1. hexagonal MoP [P63/mmc, no. 194]: DFT-PBEsol unit cell dimension a 3.200 angstrom, lattice parameter c 12.73 angstrom, mass density 7.468 g cm⁻³, average nearest-neighbor distance ⟨dNN⟩ 2.434 angstrom, shortest interatomic contact 2.430 angstrom; vs measured: MoP (hexagonal, P-6m2): density = 7.34 g/cm³ (298 K)
2. rhombohedral LiCrSSe (11-20) [R3m, no. 160], t_film = 7.2 Å: DFT-r2SCAN (remark: doubtful: it includes the strain energy of another functional's geometry) E_surf 0.90 J/m2